Calculated properties

LDA run on ordered Ba0.5Sr0.25Ca0.25TiO3 (space group I4/mmm, tetragonal) finished: electron effective mass = 0.53 m₀
r²SCAN run on ZnInAlO4 (space group Imma, orthorhombic) finished: electron effective mass = 0.28 m₀
PBE run on ordered Sc0.5In0.5N (space group R-3m, rhombohedral) finished: electron effective mass = 0.71 m₀
TASK run on ordered ZnS0.75Se0.25 (space group Pmm2, orthorhombic) finished: electron effective mass = 0.22 m₀
PBEsol run on Ga4AlP4Sb (space group Cm) (remark: doubtful) finished: electron effective mass = 0.29 m₀
PBEsol run on Mg2Zn3CdO6 (space group Cm, monoclinic) finished: electron effective mass = 0.19 m₀
PBE+D3(BJ) run on AgGaBr4 (space group C2/m, monoclinic), sheet, 2 monolayers finished: electron effective mass = 0.50 m₀
LDA run on ordered LiAl0.5Ga0.5O2 (space group C2221, orthorhombic) finished: electron effective mass = 0.45 m₀
PBE run on InSbY3Al3N8 (space group Pm, monoclinic) finished: electron effective mass = 0.69 m₀
PBE+D3(BJ) run on ordered Cd0.5Zn0.5Br2 (space group C2/m, monoclinic) finished: electron effective mass = 0.26 m₀
PBEsol run on La2ScAlO6 (space group R-3, rhombohedral) (remark: doubtful) finished: electron effective mass = 2.34 m₀
LDA run on Li4GeS2O2 (space group Cmcm, orthorhombic) finished: electron effective mass = 0.70 m₀
mBJ run on ordered In0.5Ga0.5AlO3 (space group P1, triclinic) finished: electron effective mass = 0.41 m₀
PBEsol run on NaLi5CdBr8 (space group Immm, orthorhombic) finished: electron effective mass = 0.36 m₀
PW91 run on Na2LiN3C3O3 (space group Cm) finished: electron effective mass = 0.67 m₀
PBE+U run on ordered ZnTe0.25Se0.75 (space group P-43m, cubic) finished: electron effective mass = 0.09 m₀